Crystal	Case	Method	Remark	Result
reaction Ru(C6H6)(tmm)* → Ru(cyclo[CCHCHCHCHCH])(tmm)* + H* on Ru(0001)	tmm: trimethylenemethane	harmonic transition-state theory on rev-vdW-DF2	this method missed its lab check on barriers; an adsorbate's ring lies on the surface, and has nearly left its metal	common logarithm of the rate constant of the back reaction in s⁻¹ per site, at 300 °C and unit coverages -20.9
reaction Ir(EtCp)(chd)* + H* → Ir(chd)* + EtCpH* on Ir(211)	EtCpH: 1-ethylcyclopentadiene, chd: 1,3-cyclohexadiene	harmonic transition-state theory on RPBE//rev-vdW-DF2	close to its periodic image, so may depend on the cell's size; a lower path, on which other bonds change too, may exist; a much lower path may exist; only an estimate, as no saddle converged	common logarithm of the rate constant of the back reaction in s⁻¹ per site, at 300 °C and unit coverages -15.5
N2O* → N2* + O* on Mo(110) precovered with 10.7 O/nm²	in-plane cell area 1.12 nm²	harmonic transition-state theory on rev-vdW-DF2	this method missed its lab check on clean surfaces' barriers; the layer has a lower arrangement that the search missed; the layer rearranges into a higher form than its reference, and a lower one may exist	common logarithm of the rate constant of the back reaction in s⁻¹ per site, at 300 °C and unit coverages -15.7; log10 of the reactive sticking probability at 300 °C, assuming no blocking by the layer 0.0
O2* → 2O* step on Rh(211) precovered with methylcyclopentadienyl (MeCp) at 1.7 per nm²	in-plane cell area 1.78 nm²	harmonic transition-state theory on optB88-vdW//rev-vdW-DF2	the same calculation in rev-vdW-DF2 missed its lab check on clean surfaces' barriers; the layer has a lower arrangement that the search missed; counts from the reactant's rearranged layer; the top may be too high, as its layer is in a higher form than the reactant's	common logarithm of the rate constant of the back reaction in s⁻¹ per site, at 300 °C and unit coverages -8.1